a-InGaZnO4 obtained at a quenching rate of 3 K ps⁻¹, Ga atom (bonded to 4 O; 3.25 Å from the defect) at interstitial H (charge -1; as H on metal; nearest metals In at 1.8 Å, Ga at 2.7 Å, Zn at 2.9 Å, Ga at 2.9 Å and In at 2.9 Å) by DFT (r2SCAN) (remark: not checked against measurements; a learned potential made the glass; usually not the lowest form at this charge; includes a lasting rearrangement of the glass; without the cell's charged background, about 0.2 eV higher per unit of positive charge; with the core hole its sign may differ) → initial-state Ga 1s binding energy relative to the average for gallium in the defect-free film 0.29 eV, Ga 1s BE shift (initial state only, same atom, defective minus pristine) 0.00 eV